compound; space group; system; theory; remark; result
HfN; Fm-3m; V on Hf's site at the coherent twin boundary through the cations on (111); PBEsol on r2SCAN geometries; "not checked against measurements; this method finds another magnetic state"; "segregation energy (on the site nearest the fault plane, negative if bound) 0.388 eV; segregation energy (on the lowest site near the fault, negative if bound) 0.084 eV"
B_Ni in NiAl(100) (Al-terminated, site depth 1.4 Å); -; structural relaxation displaces boron from the site; rev-vdW-DF2; this method missed its lab check on pure metals; segregation energy (from the like site 4.3 Å deep, negative if this site is favored) -1.71 eV